We ran DD-r2SCAN on the tin–vacancy pair (V<sub>Si</sub>–Sn<sub>Si</sub>) in silicon-I (in its lowest form at each charge) (remark: the spin is unsure) and found that its lowest eigenvalue of the elastic dipole tensor in charge state 0 (positive for lattice expansion) is -18.4 eV, its median of the three elastic dipole tensor eigenvalues for the defect with charge 0 (positive when the crystal tends to expand) is -0.4 eV and its largest principal value of the elastic dipole tensor in charge state 0 (positive for lattice expansion) is -0.4 eV. We ran LAK on r2SCAN geometries on an O atom (bonded to 2 In and 1 Ga; 2.92 Å from the defect) at interstitial H (charge -1; as a hydroxyl; nearest metals In at 2.4 Å, In at 2.5 Å, In at 2.6 Å, Ga at 2.8 Å and In at 3.1 Å) in a-In-Ga-O (cation ratio In:Ga = 2:1) (remark: such values missed their lab check; a learned potential made the glass; the structure isn't a minimum in HSE06; it may ionize in a larger cell; metals trap two of the electrons, and in HSE06 such forms are almost never as stable as charge +1) and found that its NQCC C_Q for ¹⁷O is 3.46 MHz. We ran PBEsol on the rock-salt HfN Σ3 (11-1)/(-1-15)[1-10] asymmetric tilt grain boundary (remark: not checked against measurements) and found that its grain boundary energy per unit area is 2.043 J m⁻². We ran r2SCAN on C (carbon) (Fd-3m, No. 227) (in shear on (111) along [11-2], other stresses relaxed) and found that its length of the most stretched C–C bond at 0% shear strain is 1.541 Å, its length of the most stretched C–C bond at 1.4% shear strain is 1.546 Å, its length of the most stretched C–C bond at 3.5% shear strain is 1.555 Å, its length of the most stretched C–C bond at 7% shear strain is 1.569 Å, its length of the most stretched C–C bond at 10.5% shear strain is 1.583 Å and its length of the most stretched C–C bond at 14% shear strain is 1.598 Å. When the reaction Mo(NH)* → Mo* + NH* on Mo/N-terminated β-Mo2N(001) is calculated with rev-vdW-DF2 (remark: this method missed its lab check; the program warned about an electronic state; the saddle has no imaginary mode on a rigid slab; the barrier may be too low, as DFT didn't follow the whole path), the forward barrier E<sub>a</sub>,fwd, referenced to the adsorbed reactant is 0.89 eV. When aluminum-site iridium (Ir<sub>Al</sub>) in w-aluminum nitride is calculated with DD-RSH-CAM, the d<sub>min</sub>(Ir–N), q = -4 is 2.10 Å and the off-center displacement of Ir (charge state -4) is 0.61 Å. When the reaction Ti(CH3CH(CH3)O)* → Ti* + CH3CH(CH3)O* on Si-terminated C49-TiSi2(021) (axes a < c < b) is calculated with optB88-vdW//rev-vdW-DF2 (remark: the same calculation in rev-vdW-DF2 missed its lab check; the saddle has no imaginary mode on a rigid slab), the forward barrier E<sub>a</sub>,fwd, referenced to the adsorbed reactant is 1.60 eV. We ran scalar-relativistic r2SCAN on the isolated neutral Ge–Zr diatomic system (lowest electronic state found, relative to the separate atoms) (remark: not checked against measurements) and found that its interatomic potential energy U(r) at r = 0.3 Å is 8172.9 eV, its interatomic potential energy U(r) at r = 0.35 Å is 5516.0 eV, its interatomic potential energy U(r) at r = 0.4 Å is 3819.9 eV, its interatomic potential energy U(r) at r = 0.45 Å is 2729.2 eV, its interatomic potential energy U(r) at r = 0.5 Å is 2017.5 eV and its interatomic potential energy U(r) at r = 0.6 Å is 1092.5 eV. We ran rev-vdW-DF2 on CH<sub>2</sub>CCC* + O* → CHCCC* + OH* on Ru(0001) and found that its C–H distance in the transition state, breaking bond is 1.47 Å, its H-O bond length in the transition state (forming bond) is 1.28 Å, its magnitude of the imaginary vibrational wavenumber at the saddle point, slab kept rigid is 1605 cm⁻¹, its Bader charge on the adsorbate in the transition state (net) is -1.60 e and its ZPE correction to the forward barrier is -0.18 eV. We ran PBE0-D3(BJ)//ωB97X-D3(BJ) on the gas-phase DI channel e⁻ + WH<sub>5</sub> → 2e⁻ + WH<sub>4</sub>⁺ + H (remark: not checked against measurements) and found that its E<sub>th</sub> (thermochemical, 0 K) is 11.21 eV. When S on C's site at the Si core of the basal 90° Shockley partial in SiC (silicon carbide) (P6<sub>3</sub>mc, No. 186) (4H polytype, Burgers vector 1/3⟨1-100⟩, line along ⟨11-20⟩, glide plane (0001), core structure: glide set, with the double-period reconstruction, one defect per 12.3 Å of line) is calculated with HSE06 on r2SCAN geometries (remark: not checked against measurements), the ground-state charge of the core-segregated defect with E<sub>F</sub> at the middle of the band gap is 2 e, the equilibrium charge state q in the bulk for E<sub>F</sub> = E<sub>VBM</sub> + E<sub>g</sub>/2 is 2 e, the (+2/0) transition level above the bulk valence band maximum for the defect at the dislocation core is 2.54 eV, the ε(+2/+1) − E<sub>VBM</sub> in the bulk is 2.59 eV and the ε(+1/0) − E<sub>VBM</sub> in the bulk is 2.80 eV. We ran PBEsol ΔSCF on r2SCAN+rVV10 geometries on a C atom (in C3H8Si; bonded to 3 H and Si; one of 2 alike) of reacted SiMe3Cl (split into C3H8Si (on N and Si), H (on N) and Cl (on Si)) on bare β-Si3N4(0001) (coverage 0.67 per nm²) (remark: not checked against measurements; the surface is metastable, as it has a lower form; other products may be lower) and found that its C 1s binding energy minus that of C bonded to 3 H and one Si in Si(CH3)3Cl gas is -0.71 eV. We ran optB88-vdW//r2SCAN+rVV10 on the reaction O-H* + AlMe2(OiPr) → O-AlMe2* + iPrOH (AlMe2(OiPr) = isopropoxodimethylaluminium) at a full inhibitor layer of aniline (bound by aniline + OH* → C6H6N* + H2O; 4.5 per nm²), less one molecule per cell, on OH-terminated amorphous Al<sub>2</sub>O<sub>3</sub> (7.2 OH nm⁻²) (1.11 nm² cell) (remark: not checked against measurements; an unconfirmed saddle; one patch of a glass that a learned potential made; the slab has a lower form) and found that its ΔE‡ relative to the separated reactants is -0.25 eV, its activation barrier from the adsorbed state is 0.89 eV and its shift of the transition-state energy by the inhibitor, inhibited less uninhibited surface, each at its best site is 2.16 eV. We ran PBEsol + non-self-consistent spin-orbit coupling on rescaled r2SCAN geometries on a free-standing 1.16 nm thick (100) film of Ta (tantalum metal) (Im-3m, No. 229) (7 atomic layers, 300 K, current along [001]) (remark: not checked against measurements) and found that its ballistic Landauer conductance per unit width at μ − E<sub>F</sub> = -0.2 eV is 18.5 G₀/nm, its ballistic Landauer conductance per unit width at μ − E<sub>F</sub> = -0.1 eV is 17.1 G₀/nm, its ballistic Landauer conductance per unit width at μ − E<sub>F</sub> = +0.1 eV is 13.5 G₀/nm and its ballistic Landauer conductance per unit width at μ − E<sub>F</sub> = +0.2 eV is 11.6 G₀/nm. When the reaction Al(CH3)I2* → Al(CH3)I* + I* on Cu(111) is calculated with r2SCAN+rVV10//rev-vdW-DF2 (remark: this method puts whole depositions too far uphill; a bond is so stretched that an adsorbate may be little more than its pieces), the reaction energy relative to isolated adsorbed species, without coadsorbate interactions is -0.06 eV. When the vacancy-silver pair (V<sub>Co</sub>–Ag<sub>Co</sub>) in fluorite-type cobalt disilicide (in the lowest form on its migration path) is calculated with r2SCAN (remark: not checked against measurements), the lowest eigenvalue of the elastic dipole tensor (positive for lattice expansion) is 6.4 eV, the intermediate principal elastic dipole component (sign convention: positive = expansive) is 9.3 eV and the elastic dipole tensor, max. principal value (> 0 for expansion) is 10.1 eV. When MoOCl<sub>3</sub>* + Si* → MoOCl<sub>2</sub>* + SiCl* on Mo(110) is calculated with rev-vdW-DF2, the Mo–Cl distance in the transition state, breaking bond is 4.22 Å, the Cl-Si bond length in the transition state (forming bond) is 2.20 Å, the magnitude of the imaginary vibrational wavenumber at the saddle point, slab kept rigid is 67 cm⁻¹, the Bader charge on the adsorbate in the transition state (net) is -2.08 e and the ZPE correction to the forward barrier is -0.01 eV. When the gas-phase dissociation ZnMe(OCH2CF3)⁻ → ZnMe + OCH2CF3⁻ is calculated with ωB97M-V//ωB97X-D3(BJ) (remark: not checked against measurements), the dissociation energy D_0 is 1.67 eV. We ran PBEsol on r2SCAN geometries on titanium-site silver (Ag<sub>Ti</sub>) in Ti<sub>5</sub>Si<sub>3</sub> (pentatitanium trisilicide) (P6<sub>3</sub>/mcm, No. 193) (the lowest of the inequivalent sites, rich limits set by the pure elements or spontaneous vacancies, ignoring other compounds) (remark: not checked against measurements) and found that its defect formation energy of dissolved Ag, Ti-rich chemical potentials, bulk Ag reference is 1.79 eV and its defect formation energy of dissolved Ag, Si-rich chemical potentials, bulk Ag reference is 0.45 eV. We ran binary-encounter-Bethe (BEB) theory on Hartree-Fock orbitals with an ωB97M-V threshold on gaseous SeOBr2 (name: dibromooxoselenium) (remark: not checked against measurements) and found that its Maxwellian EII rate coefficient at kT_e = 2 eV is 2.4e-16 m³/s, its Maxwellian EII rate coefficient at kT_e = 3 eV is 2.3e-15 m³/s, its Maxwellian EII rate coefficient at kT_e = 5 eV is 1.6e-14 m³/s and its Maxwellian EII rate coefficient at kT_e = 10 eV is 8.4e-14 m³/s. We ran rev-vdW-DF2//r2SCAN+rVV10 on the reaction Ru(EtCp)2 → C14H17Ru* + H* (by C-H scission; Ru(EtCp)2 = bis(ethylcyclopentadienyl)ruthenium) at a full inhibitor layer of 3-hexyne (bound by hexyne → C6H9* + ½ H2; 3.4 per nm²) on pristine Co(0001) (1.47 nm² cell) (remark: not checked against measurements; a higher saddle may lie on the way; an unconfirmed saddle) and found that its ΔE‡ relative to the separated reactants is 1.46 eV, its activation barrier from the adsorbed state is 2.09 eV and its shift of the transition-state energy by the inhibitor, inhibited less uninhibited surface, each at its best site is 1.84 eV. We ran PW6B95-D3(BJ)//ωB97X-D3(BJ) on the gas-phase reaction MoOCl4 + cyclo[OSiH2OSiH2] → MoO(OSiH2OSiH2Cl)Cl3 (second reactant: a molecular model of a siloxane ring of two Si; surface modeled: silica) (remark: not checked against measurements) and found that its enthalpy of activation at 298 K (singlet pathway, from separated reactants) is -30.0 kJ/mol. When a surface Ni atom (bonded to 6 Si, and to Zn of the adsorbate; 1.4 Å below the adsorbate-free surface's top heavy atom) beside reacted ZnEt2 (split into C2H5Zn (on Ni and Si) and C2H5 (on Si)) on clean NiSi(010) (Pnma setting, b the shortest axis) (coverage 0.44 per nm²) is calculated with r2SCAN ΔSCF on r2SCAN+rVV10 geometries (remark: its lab check passed, but had no case like this; the thin slab distorts; the surface is metastable, as it has a lower form; its calibration, in a metal, may not carry over; other products may be lower), the Ni 2p3/2 binding energy (referenced to the Fermi level, calibrated to one measured line) is 853.44 eV. When N on O's site in ZnInGaO4 (R3m) (ordered model, (3 Ga + 1 Zn)-coordinated O site, neutral, 1 unpaired electron) is calculated with HSE06, the on-site spring constant k<sub>min</sub> of nitrogen in the most compliant direction is 9.1 eV/Å², the on-site force constant of N along the intermediate principal axis is 19.9 eV/Å² and the N self-force constant along the stiffest principal axis is 19.9 eV/Å². We ran PBEsol on a fully strained (unrelaxed in-plane) epitaxial Zn layer on Al(100) (remark: the same calculation in r2SCAN+rVV10 missed its lab check on wetting) and found that its ΔE<sub>f</sub> (ML 1) per atom vs. unstrained bulk metal, negative for wetting is 0.02 eV, its energy per atom to add ML 2, referenced to strain-free bulk metal is 0.06 eV, its energy per atom to add ML 3, referenced to strain-free bulk metal is 0.02 eV, its first-monolayer wetting energy per unit area relative to the bulk metal (negative = wetting) is 0.04 J m⁻², its cohesive energy per atom of the first monolayer on the substrate, including film–substrate bonding, vs. free atoms (positive = bound) is 1.56 eV and its energy change per atom on swapping the first monolayer with the substrate's outermost layer is 0.03 eV. When Cl on O's site in amorphous In-Ga-Zn oxide (In:Ga:Zn = 5:1:6) (at an O site originally bonded to Ga at 1.84 Å, In at 2.06 Å, In at 2.16 Å) is calculated with HSE06 (relaxed in HSE06) (remark: a learned potential made the glass; not checked against measurements; one site in one model; the ion has left its site, so it's more like an interstitial near a neutral vacancy), the charge-state transition level (−1/+1) under the CBM is -0.58 eV. When a vacancy on O's site in monoclinic zirconium oxide (threefold O site, charge +2, no free-carrier scattering, 1e20 defects/cm³) is calculated with r2SCAN + T-matrix and Boltzmann transport (remark: this method missed its lab check on dopants that give free carriers; the defect's scattering is probably a little low; the host's anharmonic force constants fit less well than usual; a lower structure may have been missed; this charge state may not be the stable one), the mode-averaged phonon-defect scattering rate at ν = 1.5 THz is 2.9 ns⁻¹, the mode-averaged phonon-defect scattering rate at ν = 2 THz is 8.9 ns⁻¹, the mode-averaged phonon-defect scattering rate at ν = 3 THz is 68 ns⁻¹, the mode-averaged phonon-defect scattering rate at ν = 4 THz is 120 ns⁻¹, the mode-averaged phonon-defect scattering rate at ν = 6 THz is 140 ns⁻¹ and the mode-averaged phonon-defect scattering rate at ν = 8 THz is 160 ns⁻¹. We ran ωB97M-V/SMD//B3LYP-D4 on the cleavage of the Ge–Si bond by aqueous F⁻ in the Ge(SiH<sub>3</sub>)(OH)<sub>2</sub>-SiH<sub>3</sub> cluster model of SiGe (3 further explicit waters, etchant at 1 mol/L, associative path) (remark: this method missed its lab check) and found that its electronic energy of the post-reaction complex with respect to the separated reactants is -64.9 kJ/mol. We ran HSE06 on r2SCAN+rVV10 geometries on a freestanding (001)-oriented Hf<sub>0.5</sub>Zr<sub>0.5</sub>O<sub>2</sub> thin film 6 cation layers thick, cut from the ferroelectric orthorhombic Pca2_1 phase (polar axis c, Hf and Zr in alternate planes, with 1 × (O replaced by N on the positive face and H⁺ added on the negative face) per 26 Å² cell) (remark: this method missed its lab check; sensitive to the arrangement of H; the k-mesh can miss a band edge) and found that its ionisation energy from the bulk band edge (polarisation's positive face) is 8.96 eV and its ionisation energy I from bulk E<sub>v</sub> at the surface with negative bound charge is 7.31 eV. When H2 adsorbed on a full inhibitor layer of HCOOH (bound by HCOOH + OH* → CHO2* + H2O; 4.1 per nm²) on OH-terminated amorphous SiO<sub>2</sub> (4.1 OH nm⁻²) (1.45 nm² cell, gas at 10 Pa) is calculated with transition-state theory on ωB97M-V//r2SCAN+rVV10 (remark: r2SCAN+rVV10 missed its lab check on layers' densities and losses; one patch of a glass that a learned potential made; the slab has a lower form), the log10(θ) at adsorption-desorption equilibrium for the intact molecule, 250 °C, reactions ignored is -7.5. We ran r2SCAN+rVV10 on wurtzite-structure Al<sub>0.75</sub>Sc<sub>0.25</sub>N with 12.5% cation-site occupancy by hafnium and 4.17% charge-compensating metal-site vacancies (stress-free, one quasi-random Al28Sc12Hf6N48 cell, uniform polarization reversal through the layered hexagonal structure) and found that its mean anion shift relative to the cation sublattice is 0.854 Å and its effective charge of an anion over its travel is -3.04 e. We ran CCSD(T)//ωB97X-D3(BJ) on gaseous RhF5 (name: rhodium pentafluoride) (remark: not checked against measurements; a large triples correction) and found that its vertical ionization potential is 12.84 eV, its adiabatic ionisation potential (AIP) is 12.73 eV, its vertical electron affinity EA_v is 5.43 eV and its first VDE of the corresponding monoanion is 6.11 eV.